Formula, Symmetry, Case, Functional, Result
Li3Ba3SbBi2, "P-62m, #189", -, PBEsol, hole effective mass (harmonic mean over directions) 0.157 m_0; G_Hill 17.56 GPa; Young's modulus E in the Hill approximation 43.97 GPa; single-crystal elastic constant C11 42.22 GPa; single-crystal elastic constant C12 18.56 GPa; single-crystal elastic constant C13 21.96 GPa
Pd8Au, I4/mmm, "neutral Pd vacancy (next to 2 Au and 10 Pd), 27-atom cell", BEEF-vdW, density of electronic states g(E) within roughly 0.4 eV on either side of the Fermi level 1.663 states/eV per atom
PtS2, P63mc, "sheet, 1 layer", MS2, ionization potential (IP) 6.59 eV
FeCoAl2, Pmma, "Ga substituting for Al (next to 2 Co and 6 Fe), 1 in 16", vdW-DF2, density of electronic states g(E) within roughly 0.4 eV on either side of the Fermi level 0.711 states/eV per atom; degree of spin polarisation around EF -26.84 %